Calculated properties

α-cristobalite SiO2(101) slab bearing 4.9 single silanols (≡Si-OH) per square nanometer of surface, band of the O-H stretch of weakly hydrogen-bonded OH bonded to Si (3 modes per cell) at the reacting site before the step La-O-H* + HfCl4 → La-O-HfCl3* + HCl (earlier: LaCp3 binds at O-H and loses Cp as CpH, then H2O replaces the grafted group's Cp with OH, releasing CpH (twice)), cell area 1.6 nm² by rev-vdW-DF2 (remark: other bonds also changed, which the equation doesn't show) => average interatomic distance in the bonds that stretch 0.975 Å